Calculated properties

C2Nb4SnTe (space group P-6m2, #187); r2SCAN; unscreened plasma energy of free electrons: 4.47 eV; least unscreened plasma energy over polarisations: 3.64 eV; lowest plasmon: 20.00 eV; plasmonic quality −ε1/ε2 at 633 nm: 0.24; sunlight absorbed by an opaque piece: 40 %; daylight through a 10 nm film: 25 %
CrPtRhV (space group I-4m2, #119); r2SCAN; unscreened plasma energy of free electrons: 4.42 eV; least unscreened plasma energy over polarisations: 4.02 eV; lowest plasmon: 11.70 eV; sunlight absorbed by an opaque piece: 37 %; daylight through a 10 nm film: 12 %; width of hyperbolic range: 0.00 eV